DFT results

DFT-PBEsol run on FeCoB2 (#26), (010) face, film thickness 7.8 Å finished: computed bandgap = 0.00 eV
DFT-PBE run on GaIn3O6 (#146), Si(Ga), 1 out of 4 (remark: doubtful: it includes the strain energy of another functional's geometry) finished: energy of substitution = -1.27 eV
DFT-PBEsol run on CoCu (#187) (remark: without LO-TO splitting) finished: highest phonon wavenumber at q = 0 (without LO–TO splitting) = 284 cm⁻¹
PBE+D3(BJ) run on HfZrS3Se (Pm), neutral S vacancy (site 3 of 3), 24-atom cell (remark: doubtful: the moment doesn't fit the electron count, so bands are partly filled on this k-mesh) finished: net magnetic moment of the simulation cell (spin only) = 0.739 Bohr magnetons, maximum site-projected spin moment = 0.117 Bohr magnetons